β-Si3N4, point defect As_N, net charge 0, at the N lattice position having 3 Si atoms 1.73 to 1.74 Å away; r²SCAN (remark: such values missed their lab check); initial-state N 1s binding-energy shift from the perfect crystal (mean over 2 atoms 2.8 Å from the defect's centre, the lower in value of 2 sorts there) -0.25 eV; initial-state N 1s binding-energy shift from the perfect crystal (mean over 2 atoms 2.8 Å from the defect's centre, the higher in value of 2 sorts there) -0.08 eV; initial-state N 1s binding-energy shift from the perfect crystal (mean over 2 atoms 3.1 Å from the defect's centre) 0.06 eV; initial-state N 1s binding-energy shift from the perfect crystal (mean over 3 atoms 3.4 Å from the defect's centre) 0.11 eV; initial-state N 1s binding-energy shift from the perfect crystal (one atom 4.0 Å from the defect's centre) 0.17 eV; initial-state N 1s binding-energy shift from the perfect crystal (one atom 4.8 Å from the defect's centre) 0.34 eV
reaction in water of the HF2⁻ anion with the silicon nitride model compound SiF3-NHSi(OH)3 to break the Si–N bond, 3 added explicit waters, c(etchant) = 1 mol/L, along the associative path; ωB97M-V/SMD//B3LYP-D4 (remark: this method missed its lab check; ωB97M-V's Si-N barriers are far below those from measured etch rates); Gibbs energy barrier at 25 °C (largest rise from the reactants or any minimum reached first) 28.9 kJ/mol; log10 of the Eyring rate per bond in s⁻¹ (25 °C, 1 mol/L of etchant) 7.7
OH-terminated amorphous SiO2 (4.1 OH/nm²), reaction O-SiCl3* + H2O → O-SiCl2(OH)* + HCl (co-reactant's ligand exchange; following O-H* + SiCl4 → O-SiCl3* + HCl; the grafted Si is bonded to one O of the surface), surface cell area 1.45 nm²; transition-state theory on ωB97M-V//r²SCAN+rVV10 (remark: r2SCAN+rVV10 missed its lab check on barriers; a higher saddle may lie on the way; one patch of a glass that a learned potential made); log10 of the rate constant of crossing the barrier in s⁻¹ (from the adsorbed state, 300 °C) 3.5; log10 of the rate constant of crossing the barrier in s⁻¹ (from the adsorbed state, 400 °C) 4.5
IrAl (Pm-3m, no. 221), unsupported 0.64-nm-thick nanosheet with (110) faces, made, 3-layer slab; PBEsol + non-self-consistent spin-orbit coupling on rescaled r²SCAN geometries; density of states at the Fermi level 0.515 states/(eV atom)
bare Ir(111), C atom (bonded to 3 H and N; one of 4 alike) of intact adsorbed SiMe2(NMe2)2, coverage 0.98 per nm²; RPBE ΔSCF on r²SCAN+rVV10 geometries (remark: not checked against measurements); core-level C 1s binding-energy shift (relative to C bonded to 3 H and N in gaseous SiMe2(NMe2)2, after adding the adsorbate-free surface's work function) -0.07 eV
bare Si(001)-2×1, band of the Si-C stretch of CH3 bonded to Si (mixed with the wag of SiH2 bonded to C and Ge; one mode per cell) at the reacting site after the step SiH3CH3(g) → SiH2CH3* + H* (at the two atoms of one dimer (bare Si and bare Ge)), 2.4 nm² supercell; r²SCAN+rVV10 (remark: the product may have lower forms); harmonic wavenumber 709 cm-1; harmonic wavenumber with D in place of H 631 cm-1
dissociative electron attachment to gas-phase TaH2Cl2 yielding H⁻ and TaHCl2; r²SCAN-D4//ωB97X-D3(BJ) (remark: not checked against measurements); thermochemical threshold energy at 0 K 2.26 eV
sinoite (Si2N2O), (C_N + C_N) complex, charge +1, spin 1/2, about C1 symmetry, nucleus: Si with 1 O at 1.62 Å, 2 N at 1.71 to 1.72 Å and 1 C at 1.83 Å, 1.83 Å from the atom with the most spin; PBEsol on HSE06 geometries (remark: this charge is never the stable one); net spin on the atom (in its Voronoi cell) 0.009 electrons
gas-phase ion-pair formation e⁻ + Al(OEt)2 → Al(OEt)⁺ + OEt⁻ + e⁻; ωB97M-V//ωB97X-D3(BJ) (remark: not checked against measurements); thermochemical threshold energy at 0 K 9.65 eV
(114)[1-10] symmetric tilt GB of C11b WSi2 with an interstitial F solute, Γ = 1/0.82 atoms/nm²; RPBE (remark: not checked against measurements); Rice-Wang change in the work of separation per solute atom (negative if embrittling) (solute at its most stable site on either fracture surface) -3.47 eV
gaseous GeMe3(OPh), name: trimethyl(phenoxy)germane; r²SCAN-D4//ωB97X-D3(BJ) (remark: not checked against measurements); vertical ionization energy 8.08 eV; adiabatic ionization energy 7.38 eV
short-circuited VN(111)/HfO2(111)/VN(111) capacitor with a ferroelectric Pca2_1 film and V-terminated electrodes, 6-cation-layer single-domain film, rock-salt VN electrodes strained to match it, atomically abrupt interfaces, polarization relative to the cubic fluorite phase, layers counted from the interface at the tail of the polarization vector; r²SCAN+rVV10 (remark: not checked against measurements; the electrode is strained by up to 7.3%; an electrode reconstructed); density of states at the Fermi level in cation plane 1 0.090 per eV per cation; density of states at the Fermi level in cation plane 2 0.0044 per eV per cation; density of states at the Fermi level in cation plane 3 0.00029 per eV per cation; density of states at the Fermi level in cation plane 4 0.00017 per eV per cation; density of states at the Fermi level in cation plane 5 0.0040 per eV per cation; density of states at the Fermi level in cation plane 6 0.072 per eV per cation
wurtzite-type BeO with zinc substituted on 16.7% of the cation sites, cell and ions relaxed to zero stress, one Be40Zn8O48 SQS cell, single ferroelectric domain; r²SCAN (remark: not checked against measurements); piezoelectric constant d33 1.5 pm/V; piezoelectric constant d31 -0.8 pm/V; piezoelectric constant d15 -1.0 pm/V; piezoelectric constant d33,f of a clamped film (along c) 1.06 pm/V
gas-phase EI fragmentation pathway HNCO + e⁻ → NCO + H⁺ + 2e⁻, parent molecule: isocyanic acid; PBE0-D3(BJ)//ωB97X-D3(BJ); thermochemical threshold energy at 0 K 18.29 eV
clean (111) surface of copper, reaction Cu(hfac)2 → Cu(hfac)* + hfac* (Cu(hfac)2 = bis(hexafluoroacetylacetonato)copper), supercell area 1.48 nm², p_gas = 10 Pa; transition-state theory on optB88-vdW//r²SCAN+rVV10 (remark: r2SCAN+rVV10 missed its lab check on sticking probabilities; a lower, reacted state exists); log10 of the reverse rate constant in s⁻¹ (250 °C) 10.4
an adatom of H on free-standing monolayer GeSe (puckered); HSE06 (remark: such sites, shapes and spins missed their lab check); height of the H atom above the sheet's outer atomic plane (charge 0) 0.60 Å; Bader charge of the H atom (charge 0) -0.31 e; net spin moment (charge -1) 0.0 μB; distance from the H atom to its nearest neighbour, Ge (charge -1) 1.54 Å; Bader charge of the H atom (charge -1) -0.31 e